{"formula": "tetragonal Cs₃GeF₇", "sg": "P4/mbm", "case": "neutral vacancy on the Cs sublattice (V_Cs) (6-fold site), 44-atom supercell, referenced to the pure elements", "xc": "SevenNet-0 (machine-learned potential)", "formation enthalpy [eV]": 4.0}
{"formula": "tetragonal YCo₄Ga₈", "sg": "I4/mmm", "case": "neutral vacancy on the Ga sublattice (V_Ga) (14-fold site), 26-atom supercell, referenced to the pure elements", "xc": "PET-OMat-S (machine-learned potential)", "formation enthalpy [eV]": 1.0}